Formula  Symmetry  System  Functional  Remark  Result
orthorhombic MoSSe  Pnma  on the lattice of ZrSSe  GGA-PBEsol  -  density of states within about 0.4 eV of the Fermi level 0.837 states/eV per atom
MgYAl4  P-3m1  -  r2SCAN meta-GGA  -  resistivity from phonons at 300 K (in the basal plane) 23.33 μΩ cm; resistivity from phonons at 300 K (along c) 29.38 μΩ cm; electron-phonon coupling constant λ 0.368; electrons' mean free path at 300 K 7.901 nm
Cu2HgPbSSe3  Cm  -  GGA-PBEsol  -  lowest optical phonon at the zone centre (negative if imaginary) 40.47 cm⁻¹
rhombohedral In₂SnSb (indium tin antimonide)  R3m  -  r2SCAN meta-GGA  -  volume 29.3 Å³/atom
LuRhH6  R-3m  -  r2SCAN meta-GGA  without LO-TO splitting  highest zone-center phonon frequency 2089 cm-1
rhombohedral K₂TlAsI₆  R3  -  GGA-PBEsol  -  formation energy -0.95 eV/atom
trigonal SrCoO₆Br  P312  -  MS2  -  volume 12.5 Å³/atom
trigonal Cd₃Zn₃S₄Se₂  P3m1  -  r2SCAN meta-GGA  -  volume 23.5 Å³/atom